Relaxed structures from a DFT study of the aqueous oxidation of the Ge-Ge bond of GeH2(GeH3)-GeH3 (a cluster model of germanium) by HO2⁻; 4 further explicit waters, one-step oxidation

They can include metastable forms and fragments. Learned potentials proposed many of the starting structures.

The reactants' complex (3 Ge, 17 H and 6 O atoms, charge -1, singlet), relaxed in B3LYP-D4 in a continuum of water:
26
pbc="F F F"
Ge 0.147 2.868 0.814
Ge 1.919 1.371 1.565
Ge 2.338 -0.522 0.091
O -1.388 -0.298 -0.054
O -2.705 0.338 -0.06
O -1.798 -2.792 -0.763
O -1.072 -0.917 2.496
O -0.197 -2.323 -3.027
O -0.38 0.393 -2.364
H 0.082 2.935 -0.724
H -1.232 2.419 1.342
H 0.4 4.297 1.344
H 3.228 2.187 1.691
H 1.579 0.858 2.985
H 2.54 -0.034 -1.358
H 3.628 -1.252 0.529
H 1.182 -1.538 0.111
H -2.517 1.21 0.33
H -1.668 -1.836 -0.457
H -1.408 -3.334 -0.061
H -0.354 -0.367 2.841
H -1.154 -0.656 1.528
H -0.731 -2.627 -2.259
H -0.176 -1.347 -2.897
H 0.48 0.804 -2.194
H -0.743 0.163 -1.446

The products' complex (3 Ge, 17 H and 6 O atoms, charge -1, singlet), relaxed in B3LYP-D4 in a continuum of water:
26
pbc="F F F"
Ge 0.235 -1.673 2.504
Ge 0.581 0.712 2.142
Ge -2.663 -0.306 -0.393
O -1.02 -0.208 -1.055
O 0.724 1.016 0.352
O -0.565 1.643 -2.915
O 1.112 3.207 -1.142
O 0.377 -2.371 -1.328
O 2.592 -0.711 -0.799
H 0.105 -1.963 4.014
H -1.049 -2.152 1.8
H 1.43 -2.474 1.952
H 1.918 1.226 2.713
H -0.582 1.579 2.676
H -2.712 0.34 1.014
H -3.102 -1.787 -0.284
H -3.649 0.445 -1.325
H 0.021 2.253 -2.424
H -0.771 0.928 -2.241
H 1.918 -1.391 -1.026
H 2.039 3.191 -1.425
H 1.022 2.436 -0.52
H -0.22 -1.552 -1.21
H 0.232 -2.9 -0.53
H 2.044 -0.018 -0.364
H -0.017 0.531 -0.185
